Simulation summary

* WOI4 (space group I4/m): r2SCAN+rVV10 magnetic moment per atom 0.00 μB per atom
* YAc3Nb4O16 (space group P-4): r2SCAN+rVV10 magnetic moment per atom 0.00 μB per atom